Calculated properties

Task: estimate the HSE12s result for LaScZn2(1 1 0) surface in P4/mmm, #123 (4.9 Å film).
Answer: vacuum work function 3.2 eV

Task: estimate the v2-sregTM result for the point defect Ag_{Al} (next to 6 Al and 8 Ru) in Ru2Al3 in I4/mmm, #139 (1 in 15).
Answer: DOS within ~0.4 eV of EF 0.342 states/eV per atom